DFT results

Q: What does r2SCAN+U give for triclinic SrLaGd2Cu2TaO10 in P-1?
A: The V/N is 12.8 Å³/atom.

Task: estimate the r2SCAN result for monoclinic TiTaMo in C2/m.
Answer: V/N 16.7 Å³/atom

Q: What does r2SCAN+rVV10 give for orthorhombic RbPrZnS3 in Pnma?
A: The V/N is 24.4 Å³/atom.

Q: What does r2SCAN+U give for monoclinic Ag2NiGeO4 in P2/m?
A: The V/N is 11.9 Å³/atom.